{"formula": "Ca₂Pb", "sg": "Pnma, #62", "xc": "r2SCAN, quasi-harmonic to first order", "αV/3 at 300 K (r2SCAN) [10⁻⁶/K]": 16.7, "linear thermal expansivity α averaged from 300 K to 1000 K using the r2SCAN meta-GGA [10⁻⁶/K]": 17.1, "r2SCAN-calculated mean Grüneisen constant at 300 K": 1.19, "r2SCAN thermal pressure coefficient at 300 K [MPa/K]": 1.46}
{"formula": "anti-K2NiF4-type Ca₄As₂O", "xc": "r2SCAN, quasi-harmonic to first order", "αV/3 at 300 K (r2SCAN) [10⁻⁶/K]": 16.0, "linear thermal expansivity α averaged from 300 K to 1000 K using the r2SCAN meta-GGA [10⁻⁶/K]": 16.8, "r2SCAN-calculated mean Grüneisen constant at 300 K": 1.75, "r2SCAN thermal pressure coefficient at 300 K [MPa/K]": 2.94}
{"formula": "Mg₂Co₅SiB₂", "sg": "P4/mbm, #127", "xc": "r2SCAN, quasi-harmonic to first order", "αV/3 at 300 K (r2SCAN) [10⁻⁶/K]": 8.7, "linear thermal expansivity α averaged from 300 K to 1000 K using the r2SCAN meta-GGA [10⁻⁶/K]": 10.1, "r2SCAN-calculated mean Grüneisen constant at 300 K": 1.59, "r2SCAN thermal pressure coefficient at 300 K [MPa/K]": 5.27}
{"formula": "BaZr(BO₃)₂", "sg": "R3̄, #148", "xc": "r2SCAN, quasi-harmonic to first order", "αV/3 at 300 K (r2SCAN) [10⁻⁶/K]": 4.7, "linear thermal expansivity α averaged from 300 K to 1000 K using the r2SCAN meta-GGA [10⁻⁶/K]": 5.7, "r2SCAN-calculated mean Grüneisen constant at 300 K": 0.56}
{"formula": "half-Heusler MgNiSb", "xc": "r2SCAN, quasi-harmonic to first order", "αV/3 at 300 K (r2SCAN) [10⁻⁶/K]": 13.6, "linear thermal expansivity α averaged from 300 K to 1000 K using the r2SCAN meta-GGA [10⁻⁶/K]": 14.4, "r2SCAN-calculated mean Grüneisen constant at 300 K": 1.72, "r2SCAN thermal pressure coefficient at 300 K [MPa/K]": 3.67}
{"formula": "Ca₂RhH₆", "sg": "Fm3̄m, #225", "xc": "r2SCAN, quasi-harmonic to first order", "αV/3 at 300 K (r2SCAN) [10⁻⁶/K]": 17.7, "r2SCAN-calculated mean Grüneisen constant at 300 K": 1.46, "r2SCAN thermal pressure coefficient at 300 K [MPa/K]": 2.84}
{"formula": "Mg₂Pd₅CdPb₂", "sg": "R3m, #160", "xc": "r2SCAN, quasi-harmonic to first order", "αV/3 at 300 K (r2SCAN) [10⁻⁶/K]": 20.5, "r2SCAN-calculated mean Grüneisen constant at 300 K": 2.83, "r2SCAN thermal pressure coefficient at 300 K [MPa/K]": 6.48}
{"formula": "HgTl₃Bi", "sg": "I4mm, #107", "xc": "r2SCAN+rVV10, quasi-harmonic to first order", "αV/3 at 300 K (r2SCAN) [10⁻⁶/K]": 31.6, "r2SCAN-calculated mean Grüneisen constant at 300 K": 2.37, "r2SCAN thermal pressure coefficient at 300 K [MPa/K]": 3.39}